{"formula": "rhombohedral Ta2Mo2O11 (0001)", "sg": "R-3m, #166", "xc": "r2SCAN+rVV10", "semilocal ionisation potential IP = E_vac − EV [eV]": 9.01, "electron affinity (semilocal DFT) [eV]": 5.90}
{"formula": "hexagonal WB2S4", "sg": "P-6m2, #187", "xc": "r2SCAN+rVV10", "density [g/cm^3]": 4.70, "energy relative to the most stable decomposition products [meV/atom]": 37, "atomisation energy per atom [eV/atom]": 5.39}
{"formula": "monoclinic KSr2LaGe2Se2S6", "sg": "P21/m, #11", "xc": "DFT-PBEsol", "density [g/cm^3]": 3.91, "energy relative to the most stable decomposition products [meV/atom]": 12}
{"formula": "trigonal CaMg2N2", "sg": "P-3m1, #164", "xc": "DFT-r2SCAN", "modulus of rigidity [GPa]": 82, "Young's modulus of elasticity [GPa]": 198}
{"formula": "tetragonal Cu3SbTe4", "sg": "I-42m, #121", "xc": "r2SCAN+rVV10", "net magnetization [μ_B/atom]": 0.00}
{"formula": "Ca2SiS4", "sg": "Pnma", "xc": "an estimate of Ce³⁺'s light (r2SCAN+U ΔSCF and a learned potential's force constants)", "estimated Ce³⁺ Stokes shift [eV]": 0.30, "est. emission FWHM per band (Ce³⁺ doublet, 300 K) [meV]": 215}
{"formula": "monoclinic RbScAl4CTeSe5", "sg": "Cm, #8", "xc": "DFT-r2SCAN", "net magnetization [μ_B/atom]": 0.00}
{"formula": "monoclinic Li4Ni(PO4)2", "sg": "P21/c, #14", "xc": "r2SCANh", "r2SCANh band gap [eV]": 4.23, "Eg,dir − Eg (r2SCANh) [eV]": 0.00}
{"formula": "Mg2Zr6N9", "sg": "C2", "xc": "DFT-r2SCAN", "density [g/cm^3]": 5.72, "atomisation energy per atom [eV/atom]": 6.45, "electronic density of states at the Fermi level N(EF) [per eV per atom]": 0.139}
{"formula": "monoclinic Mg2CdZn2S5", "sg": "Pm, #6", "xc": "a search for surface states (r2SCAN)", "remark": "may differ on a face or cut of like energy", "theoretical part of the energy gap Eg taken up by surface states [eV]": 0.24, "theoretical band gap narrowing due to occupied surface states [eV]": 0.24, "theoretical band gap narrowing due to unoccupied surface states [eV]": 0.00}
{"formula": "monoclinic Ti5V4C6", "sg": "C2/m, #12", "xc": "DFT-r2SCAN", "formation energy [eV/atom]": -0.78}
{"formula": "monoclinic Hg4Ti6Ta4O25", "sg": "P2, #3", "xc": "r2SCAN+U", "volume [Å³ per atom]": 12.4}